Simulation summary

NiPdV2O8 (#164) was studied in r2SCAN+U, where its phonon cutoff frequency equals 1067 cm^-1, its highest zone-center longitudinal optical phonon frequency equals 1060 cm^-1, its mean vibrational frequency equals 403 cm^-1, its equivalent Debye temperature for the first phonon frequency moment equals 774 K, its width of the largest phonon bandgap equals 177 cm^-1 and its zero-point vibrational energy (ZPVE) equals 75.0 meV atom⁻¹.
Within DFT-r2SCAN, baghdadite (Ca3ZrSi2O9) is found to have a phonon cutoff frequency of 1090 cm^-1, a highest zone-center longitudinal optical phonon frequency of 1090 cm^-1, a mean vibrational frequency of 415 cm^-1, an equivalent Debye temperature for the first phonon frequency moment of 797 K, a width of the largest phonon bandgap of 180 cm^-1 and a zero-point vibrational energy (ZPVE) of 77.2 meV atom⁻¹.
Cr3(PO4)2 (P21/c) was studied in r2SCAN+U, where its phonon cutoff frequency equals 1194 cm^-1, its mean vibrational frequency equals 469 cm^-1, its equivalent Debye temperature for the first phonon frequency moment equals 900 K, its width of the largest phonon bandgap equals 274 cm^-1, its zero-point vibrational energy (ZPVE) equals 87.2 meV atom⁻¹ and its specific heat capacity at constant volume cV (T = 298 K) equals 0.627 J g⁻¹ K⁻¹.
Within DFT-r2SCAN, Ba2ZrF8 (#62) is found to have a phonon cutoff frequency of 533 cm^-1, a highest zone-center longitudinal optical phonon frequency of 532 cm^-1, a mean vibrational frequency of 245 cm^-1, an equivalent Debye temperature for the first phonon frequency moment of 470 K, a width of the largest phonon bandgap of 0 cm^-1 and a zero-point vibrational energy (ZPVE) of 45.6 meV atom⁻¹.
Within r2SCAN+U, iron(III) oxyfluoride (#31) is found to have a phonon cutoff frequency of 767 cm^-1, a highest zone-center longitudinal optical phonon frequency of 760 cm^-1, a mean vibrational frequency of 332 cm^-1, an equivalent Debye temperature for the first phonon frequency moment of 637 K, a width of the largest phonon bandgap of 0 cm^-1 and a zero-point vibrational energy (ZPVE) of 61.8 meV atom⁻¹.
YMnGaO5 (#55) was studied in r2SCAN+U, where its phonon cutoff frequency equals 781 cm^-1, its mean vibrational frequency equals 394 cm^-1, its equivalent Debye temperature for the first phonon frequency moment equals 756 K, its width of the largest phonon bandgap equals 0 cm^-1, its zero-point vibrational energy (ZPVE) equals 73.3 meV atom⁻¹ and its specific heat capacity at constant volume cV (T = 298 K) equals 0.498 J g⁻¹ K⁻¹.
Within DFT-r2SCAN, Sc2Al (P63/mmc) is found to have a phonon cutoff frequency of 314 cm^-1, a mean vibrational frequency of 191 cm^-1, an equivalent Debye temperature for the first phonon frequency moment of 367 K, a width of the largest phonon bandgap of 29 cm^-1, a zero-point vibrational energy (ZPVE) of 35.6 meV atom⁻¹ and a specific heat capacity at constant volume cV (T = 298 K) of 0.592 J g⁻¹ K⁻¹.
Within DFT-r2SCAN, Ta12NbO33 (#5) (remark: has imaginary modes; may be too low, without LO-TO splitting) is found to have a phonon cutoff frequency of 1037 cm^-1.